Computed values

1. amorphous InGaZnO4 (cooled at 3 K/ps), O atom (bonded to 2 In and 1 Ga at 1.85 to 2.13 Å), defect-free, quenched sample 2: DFT-r2SCAN (remark: such values missed their lab check; a learned potential made the glass) ¹⁷O NMR quadrupolar coupling parameter C_Q 5.97 MHz, quadrupolar asymmetry parameter ηQ 0.10